Within DFT-r2SCAN, InAl4PAs4 in #160 (uniaxial strain ε = -1.5% along [0001]) is found to have a lowest zone-centre optic mode frequency (negative when imaginary) of 42.85 cm-1, an average ε∞ of 8.550 and a long-wavelength refractive index n∞ averaged over polarisation directions of 2.924.
Cd4SSeTe2 in #160 was studied in Stillinger-Weber (force field), where its bulk modulus equals 48 GPa.
Within DFT-HSE06, beta-molybdenum monoboride (+1.6% (001) biaxial strain) is found to have a lowest zone-centre optic mode frequency (negative when imaginary) of 176.6 cm-1.
Within M06-SX, Ge9Si in #160 is found to have a theoretical band gap of 0.9 eV.